Simulation summary

## monoclinic H6N2Se4Zn in P2_1, no. 4
HSE06 + spin-orbit coupling results
undoped Seebeck coefficient (900 K): -696 μV/K

## trigonal Cr2H9Na3 in P-3m1, no. 164
r2SCAN meta-GGA results
remark: has imaginary modes
most imaginary phonon frequency: -119 cm-1
highest phonon frequency: 1906 cm-1
highest longitudinal phonon frequency at gamma: 1905 cm-1